## Na2CuP (space group No. 63)
r2SCAN+rVV10 results
ρ_calc: 3.05 g/cm3
energy above the convex hull of competing phases: -39 meV atom⁻¹
cohesive energy Ec: 2.94 eV atom⁻¹